First-principles data

ferroelectric orthorhombic hafnium oxide, N dopant on an O site, on the O site with 3 Hf neighbours at a mean 2.10 Å, net spin 1 μB at charge +2 and 0 μB at charge +1, in a metastable form at charge +2; HISS (remark: such barriers missed their lab check, and real ones can be far lower); classical capture barrier from the configuration-coordinate curves (electron capture at charge +2) 2.35 eV; Marcus capture barrier (electron capture at charge +2) 1.86 eV; classical capture barrier from the configuration-coordinate curves (hole capture at charge +1) 0.08 eV; Marcus capture barrier (hole capture at charge +1) 0.06 eV
alpha-quartz silica [P3₂21], defect pair of a Sn dopant on a Si site and a F dopant on an O site, net spin 1 μB at charge 0 and 0 μB at charge -1, in a metastable form at charge 0; HSE06 (remark: it has rearranged away from the named sites; one vibration describes it poorly; such barriers missed their lab check, and real ones can be far lower); classical capture barrier from the configuration-coordinate curves (electron capture at charge 0) 1.09 eV; Marcus capture barrier (electron capture at charge 0) 0.72 eV; Marcus capture barrier (hole capture at charge -1) 1.26 eV
wurtzite AlN [P63mc], P on N's site, net spin 0 μB at charge +2 and 1 μB at charge +1, in a metastable form at charge +2; HSE06 (remark: a lower electronic state was found; one vibration describes it poorly; such barriers missed their lab check, and real ones can be far lower); classical capture barrier from the configuration-coordinate curves (electron capture at charge +2) 1.87 eV; classical capture barrier from the configuration-coordinate curves (hole capture at charge +1) 0.29 eV
diamond cubic silicon [Fd3̄m], defect pair of B on a lattice site and Al on a lattice site, net spin 1 μB at charge -1 and 0 μB at charge -2; HISS (remark: the pair isn't bound at some charges; such barriers missed their lab check, and real ones can be far lower); classical capture barrier from the configuration-coordinate curves (electron capture at charge -1) 0.23 eV; Marcus capture barrier (electron capture at charge -1) 0.34 eV; Marcus capture barrier (hole capture at charge -2) 0.20 eV
beta-silicon nitride, C dopant on a Si site, net spin 1 μB at charge -1 and 0 μB at charge -2; DD-r²SCAN (remark: one charge is never the lowest (negative U); from an extrapolated curve; such barriers missed their lab check, and real ones can be far lower); classical capture barrier from the configuration-coordinate curves (hole capture at charge -2) 1.89 eV